Simulation summary

Within r²SCAN, trigonal ordered W0.5Mo0.5Be2 [P-3m1, no. 164] is found to have a W 5d partial density of states at the Fermi level per eV per W atom of 0.49 and a Mo 4d partial density of states at the Fermi level per eV per Mo atom of 0.54.